crystal; symmetry; system; functional; remark; surface energy σ [J/m2]
K₂ZnSiTe₄; I4̄2m, tetragonal; (301) slab; r2SCAN; -; 0.29
ScNb₂Si₂; P4/mbm, tetragonal; (310) slab; r2SCAN; -; 2.37
Mg₇NiSc₁₆O₃₂; P4̄3m, cubic; (100) slab; r2SCAN; may be polar; 1.75
Ho₂RuIr₃; P6₃/mmc, hexagonal; (112̄2) slab; r2SCAN; -; 2.17
K₂Hg₃Ge₂Se₈; Aea2, orthorhombic; (101) slab; r2SCAN+rVV10; -; 0.39
CdSbP; Pna2₁, orthorhombic; (110) slab; r2SCAN+rVV10; -; 0.49
LuScO₃; P6₃cm, hexagonal; (101̄0) slab; r2SCAN; -; 1.37
Nb₃W₅; R3̄m, rhombohedral; (101̄0) slab; r2SCAN; -; 3.38